TiCoCuAl intermetallic (Pmmm, orthorhombic) | PBEsol | E_f -0.3 eV per atom
ScZrCu4Ga2 (P-6m2) | mBEEF | mean density of states in a window of roughly ±0.2 eV centred on E_F 0.408 states/eV per atom